formula  space group  case  functional  formation energy E_f [eV]
Co2AlO4  Imma  neutral O vacancy, O-rich  DFT-r2SCAN  4.79
ScMo2O6  P42/mnm, No. 136  neutral missing O atom (VO), O-rich  DFT-r2SCAN  5.31
AgAsS2  R-3, No. 148  neutral missing As atom (VAs), As-rich  r²SCAN+rVV10  2.15
Y3Zr4N8  C2/m, No. 12  neutral missing N atom (VN), N-rich  DFT-r2SCAN  2.91
MgIn2Te4  I-4, No. 82  neutral missing Mg atom (VMg), Mg-rich  DFT-r2SCAN  3.69
K3BiTe3  P213, No. 198  neutral missing Te atom (VTe), Te-rich  r²SCAN+rVV10  1.97
HfPtZn  Pnma, No. 62  neutral missing Zn atom (VZn), Zn-rich  DFT-PBEsol  1.54
AgHg2GaSe4  I-42m  neutral Ag vacancy, Ag-rich  DFT-r2SCAN  0.88
DyBiSe3  R3m, No. 160  neutral missing Se atom (VSe), Se-rich  HSE06+D3  2.48
BaZrO3  R-3, No. 148  neutral missing O atom (VO), O-rich  DFT-r2SCAN  6.57
MgCdSe2  Pna21, No. 33  neutral missing Mg atom (VMg), Mg-rich  DFT-r2SCAN  5.37
CuIn3Sb2Te2  P-4m2, No. 115  neutral missing Cu atom (VCu), Cu-rich  DFT-r2SCAN  0.32